We ran r2SCAN ΔSCF on the vacancy-vacancy pair (V_{Te}–V_{Te}) in sphalerite-type cadmium telluride (charge +2, atom: Cd with 1 Cd at 2.76 Å and 2 Te at 3.01 Å, part of the defect) (remark: such values missed their lab check, which had only other elements) and found that its ΔE_B(Cd 3d) relative to the perfect crystal is 0.28 eV, its Cd 3d BE shift due to initial-state effects, relative to the perfect lattice is 0.18 eV and its final-state contribution to the Cd 3d core-level shift relative to the perfect crystal is 0.10 eV.